GFN1-xTB (tight binding) predicts that orthorhombic Ga2AlP3 (C222) (+3% biaxial strain in the (010) plane) has a strain energy per atom of 12.11 meV per atom and a direction-averaged in-plane stress σip (positive for tension) of 2.838 GPa.
PET-MAD-S 1.6 (machine-learned potential) gives Ta4WTiC6 (C2/m) (+2.4% biaxial strain in the (100) plane, other dimensions held) a strain energy per atom of 21.80 meV per atom and a direction-averaged in-plane stress σip (positive for tension) of 12.79 GPa.
rev-vdW-DF2 predicts that tetragonal ordered PbS0.6Te0.4 (I4/mmm) (+0.75% biaxial strain in the (110) plane) has a strain energy per atom of 1.285 meV per atom and a direction-averaged in-plane stress σip (positive for tension) of 0.865 GPa.
MEAM (force field) gives fluorite-type platinum dialuminide (Fm-3m) (+2% biaxial strain in the (001) plane, other dimensions held) a strain energy per atom of 9.762 meV per atom and a direction-averaged in-plane stress σip (positive for tension) of 4.245 GPa.
r2SCAN+D3(BJ) predicts that trigonal AlB3N2P2 (P3m1) (-1.2% biaxial strain in the (0001) plane) (remark: doubtful) has a strain energy per atom of 6.468 meV per atom.
GGA-PBEsol gives a 2D sheet of Sb2SeTe2 (+1% uniaxial strain along a shortest lattice vector, other dimensions held) a strain energy per atom of 0.591 meV per atom and a uniaxial stress as force per unit width (positive for tension) of 0.649 N/m.
SevenNet-l3i5 (machine-learned potential) gives IrMn (P4/mmm) (+2.4% biaxial strain in the (001) plane, other dimensions held) a strain energy per atom of 20.65 meV per atom and a direction-averaged in-plane stress σip (positive for tension) of 8.553 GPa.
rev-vdW-DF2 gives tetragonal YSc2N3 (I4/mmm) (+2.4% biaxial strain in the (001) plane, other dimensions held) a strain energy per atom of 18.58 meV per atom and a direction-averaged in-plane stress σip (positive for tension) of 9.300 GPa.